Calculated properties

| Compound | Space group | Case | Theory | Result | lab value |
|---|---|---|---|---|---|
| NaCr2O4 | Imma | - | r2SCAN+U | mass per unit volume 4.12 g/cm3; electronic DOS g(E_F) 0.195 per eV per atom | - |
| Na2NiF5 | Immm | - | r2SCAN+U | mass per unit volume 3.32 g/cm3; decomposition energy ΔE_d (compound minus competing phases) 19 meV per atom | - |
| Hf2Ni21Be6 | Fm-3m | - | DFT (r2SCAN) | mass per unit volume 9.00 g/cm3; decomposition energy ΔE_d (compound minus competing phases) 109 meV per atom; cohesive energy (E_coh) 4.81 eV per atom; electronic DOS g(E_F) 0.73 per eV per atom | - |
| B2 PtAl | - | no spin | DFT (r2SCAN) | mass per unit volume 12.79 g/cm3; cohesive energy (E_coh) 5.62 eV per atom; electronic DOS g(E_F) 0.31 per eV per atom | PtAl (P213): density = 12.8 g/cm³ (X-ray) |
| Mo2P3 | P-6m2 | - | DFT (r2SCAN) | mass per unit volume 6.07 g/cm3; decomposition energy ΔE_d (compound minus competing phases) 10 meV per atom; cohesive energy (E_coh) 4.89 eV per atom; electronic DOS g(E_F) 0.18 per eV per atom | - |
| Li3B5O9 | C2 | - | DFT (r2SCAN) | mass per unit volume 1.77 g/cm3; decomposition energy ΔE_d (compound minus competing phases) 72 meV per atom; cohesive energy (E_coh) 6.11 eV per atom | - |
| VMnOsSi | F-43m | - | DFT (PBE) | mass per unit volume 10.87 g/cm3; decomposition energy ΔE_d (compound minus competing phases) -31 meV per atom; cohesive energy (E_coh) 6.01 eV per atom; electronic DOS g(E_F) 0.35 per eV per atom | - |
| Mn3Rh | Pmma | - | DFT (r2SCAN) | mass per unit volume 7.91 g/cm3; cohesive energy (E_coh) 4.08 eV per atom; electronic DOS g(E_F) 0.325 per eV per atom | - |
| KNaV2O6 | C2/c | - | r2SCAN+rVV10 | mass per unit volume 2.98 g/cm3; decomposition energy ΔE_d (compound minus competing phases) -12 meV per atom; cohesive energy (E_coh) 5.46 eV per atom | - |
| RbAu3Se2 | P-3m1 | - | r2SCAN+rVV10 | mass per unit volume 8.29 g/cm3; decomposition energy ΔE_d (compound minus competing phases) 24 meV per atom; cohesive energy (E_coh) 3.38 eV per atom | - |
| cobalt phosphosulfide | Pmn21 | - | r2SCAN+rVV10 | mass per unit volume 5.06 g/cm3; decomposition energy ΔE_d (compound minus competing phases) -100 meV per atom; cohesive energy (E_coh) 4.51 eV per atom | CoPS (pyrite-type derivative): density = 5.08 g/cm³ (298 K, tetragonal, X-ray density) |
| Cs7Fe2Cl11 | C2/m | - | r2SCAN+U+rVV10 | mass per unit volume 3.77 g/cm3 | - |